{"compound": "monoclinic IrNiFe2Ag3", "space_group": "#8", "method": "r2SCAN", "first-shell ⟨d⟩ at the Fe site [Å]": 2.708}